First-principles data

DFT (LDA) predicts that a freestanding sheet of hexagonal BrMoP (P6₃mc) (3 ML) (remark: doubtful) has a work function Φ of 5.85 eV.
DFT-PBEsol predicts that the (010) facet of orthorhombic Al₄TaTi (Amm2) (7.9-Å-thick slab) has a work function Φ of 4.40 eV.
DFT-PBE gives the (110) surface of B2 ScCu (Pm-3m) (9.2 Å film) a work function Φ of 3.52 eV.
PW91 gives the (001) facet of tetragonal selenium monosulfide (SeS) (P4/mmm) (11.0-Å-thick slab) a work function Φ of 5.21 eV.
DFT (LDA) predicts that the (11-20) facet of trigonal C₃NbTaTi (P3m1) (6.2-Å-thick slab) has a work function Φ of 4.36 eV.
DFT-PBE predicts that the (0001) facet of hexagonal CrN₃Sr₃ (P6₃/m) (13.1-Å-thick slab) (remark: doubtful) has a work function Φ of 2.51 eV.
DFT (LDA) gives the (110) facet of tetragonal LuN₂Y (P4/mmm) (9.5-Å-thick slab) a work function Φ of 3.40 eV.
DFT (r2SCAN) predicts that the (010) facet of oP10-iron tetraboride (7.9-Å-thick slab) (remark: doubtful) has a work function Φ of 5.85 eV.
r²SCAN+SOC gives the (100) facet of tetragonal CGe₂Pb₂Sn (I-4m2) (6.2-Å-thick slab) a work function Φ of 4.26 eV.
DFT-PBE predicts that the (11-20) facet of hexagonal C₂CrNb (P-6m2) (5.8-Å-thick slab) (remark: doubtful) has a work function Φ of 3.81 eV.
DFT-PBE gives the (100) facet of orthorhombic titanium monosilicide (TiSi) (Cmmm) (3.6-Å-thick slab) a work function Φ of 3.73 eV.
DFT-PBE gives the (010) facet of monoclinic Al₃Cu (C2/m) (5.6-Å-thick slab) a work function Φ of 4.32 eV.
DFT (r2SCAN) gives the Ag(Sn) defect (site 2 of 2) in a sheet of CdO₄Sn₃ (16.7% Ag doping) (remark: doubtful) a work function Φ of 5.15 eV.
DFT (LDA) predicts that a freestanding sheet of tetragonal CuO₂Sn (P4mm) (2 ML) (remark: doubtful) has a work function Φ of 5.41 eV.
DFT (LDA) gives a (111)-cut slab of Ge₂Ru (t ≈ 14 Å, outermost Ge atoms replaced with Ag) a work function Φ of 4.42 eV.
DFT-PBE gives the (001) surface of MgPb (C2/m) (5.4 Å film) a work function Φ of 3.97 eV.
DFT-PBEsol predicts that the (001) facet of rocksalt vanadium carbide (8.2-Å-thick slab) has a work function Φ of 4.27 eV. Measurements on VC (Fm-3m) find a work function of 3.85 eV (298 K).
DFT (r2SCAN) predicts that the (101) surface of Zr2Ni (I4/mcm) (4.0 Å film) has a work function Φ of 3.55 eV.
DFT-PBE predicts that the (010) facet of monoclinic IrSi₂Ti (P2₁/m) (8.0-Å-thick slab) has a work function Φ of 4.63 eV.
DFT-PBEsol gives the (010) facet of orthorhombic MoTi (Cmmm) (14.0-Å-thick slab) a work function Φ of 4.20 eV.
DFT-PBE predicts that the (010) facet of orthorhombic HfO₄W (Cmmm) (7.0-Å-thick slab) has a work function Φ of 3.66 eV.
DFT-PBE predicts that the (100) facet of orthorhombic B₂FeNi (Pmn2₁) (6.1-Å-thick slab) (remark: doubtful) has a work function Φ of 5.07 eV.
DFT-PBEsol predicts that a sheet of Hf2VSe6 has a work function Φ of 5.54 eV.
DFT (LDA) predicts that a freestanding sheet of rhombohedral SnTe₂Zn (R3m) (3 ML) (remark: doubtful) has a work function Φ of 5.87 eV.